bare bixbyite Y2O3(111) surface, ligand transfer O* + MoF6 → O-MoF5* + F*, which hands F to a top Y atom (originally bonded to 5 O), 1.94 nm² cell by r2SCAN+rVV10 → QTAIM charge of the reacting Y atom in the transition state 2.23 e, QTAIM charge of the reacting O atom in the transition state -0.94 e, QTAIM charge of the reacting Mo atom in the transition state 3.06 e, QTAIM charge of the reacting F atom in the transition state -0.83 e